First-principles data

PtAl, thin film exposing the (001) face, thickness ≈ 7 Å, Ni substituted for the outermost Al
functional: DFT (PBEsol)
density of states within about 0.2 eV of the Fermi level: 0.810 states/eV per atom
spin polarisation near the Fermi level: -17.79 %
largest spin moment on one atom: 0.186 μB

LiFeP (space group P4/nmm), (100) surface, 5.5 Å film
functional: DFT (PBEsol)
remark: doubtful
density of states within about 0.2 eV of the Fermi level: 0.941 states/eV per atom

SrPb (space group Cmcm), (010) surface, 12.2 Å film
functional: DFT (PBE)
density of states within about 0.2 eV of the Fermi level: 0.411 states/eV per atom

rhombohedral AgInTe2 (silver indium ditelluride) (space group R-3m, No. 166)
functional: DFT (r2SCAN)
density of states within about 0.2 eV of the Fermi level: 0.477 states/eV per atom
mean Fermi velocity: 6.150 10⁵ m/s

Cu (copper), thin film exposing the (110) face, thickness ≈ 11 Å, Ag substituted for the outermost Cu
functional: DFT (r2SCAN)
density of states within about 0.2 eV of the Fermi level: 0.284 states/eV per atom

orthorhombic NbMo (space group Cmmm, No. 65), (010) slab, 9.1 Å thick film
functional: DFT (r2SCAN)
density of states within about 0.2 eV of the Fermi level: 0.901 states/eV per atom

AgAuSSe (space group R3m)
functional: PW91
density of states within about 0.2 eV of the Fermi level: 0.779 states/eV per atom
mean Fermi velocity: 4.843 10⁵ m/s

orthorhombic ordered NiSi0.5Ge0.5 (space group Pmc21, No. 26), (010) slab, 5.6 Å thick film
functional: DFT (PBEsol)
density of states within about 0.2 eV of the Fermi level: 0.622 states/eV per atom

Pt2Mo-type VNi2, (100) slab, 3.7 Å thick film
functional: DFT (PBEsol)
density of states within about 0.2 eV of the Fermi level: 1.537 states/eV per atom

CuGaSSe (space group P3m1)
functional: DFT (PBE)
density of states within about 0.2 eV of the Fermi level: 0.260 states/eV per atom
mean Fermi velocity: 2.391 10⁵ m/s

orthorhombic PtPdSi2 (space group Pmn21, No. 31), (100) slab, 8.8 Å thick film
functional: rev-vdW-DF2
density of states within about 0.2 eV of the Fermi level: 0.399 states/eV per atom

Al2Cu, thin film exposing the (101) face, thickness ≈ 10 Å, Ru substituted for the outermost Cu
functional: DFT (PBEsol)
density of states within about 0.2 eV of the Fermi level: 0.387 states/eV per atom